Simulation summary

With binary-encounter-Bethe (BEB) theory on Hartree-Fock orbitals with an ωB97M-V threshold, we obtain for gaseous Al(OAc)2 (name: bis(acetato)aluminium) (remark: not checked against measurements) a 8 eV total electron ionisation (EI) cross-section of 0.260 Å², a 10 eV total electron ionisation (EI) cross-section of 0.701 Å², a 12 eV total electron ionisation (EI) cross-section of 1.05 Å², a 15 eV total electron ionisation (EI) cross-section of 1.79 Å², a 20 eV total electron ionisation (EI) cross-section of 4.38 Å² and a 30 eV total electron ionisation (EI) cross-section of 9.30 Å².